DFT results

With r2SCAN with half a core hole, we obtain for an O atom (neighbours Ga at 1.81 Å (which has 4 O), Zn at 1.92 Å (4 O), In at 2.17 Å (4 O); 3.32 Å from the defect) at an O vacancy (charge 0; the missing O was bonded to 2 In and 1 Ga; nearest metals In at 1.5 Å, Ga at 1.7 Å, In at 2.5 Å, Zn at 3.2 Å and In at 3.5 Å) in a-InGaZnO₄ (low density, 5.53 g/cc) (1 eV broadening, energies calibrated against the measured ZnO peak) (remark: such values missed their lab check; a learned potential made the glass) a location of the 5th of 5 maxima in the O K-edge absorption cross-section of 544.0 eV.
Calculations on atomic H adsorbed on amorphous SiO2 with 4.1 Si-CH3 per nm² (coverage 0.69 per nm²) with r2SCAN+rVV10 (remark: one small patch, and a learned potential made the glass; at best metastable, as a reacted form is lower in r2SCAN+rVV10) yield a q_ads (Bader, net) of 0.01 e, a shift in the local vacuum level above the surface upon adsorption of 0.01 eV and an absolute Hirshfeld spin moment of the adsorbate of 0.84 μB.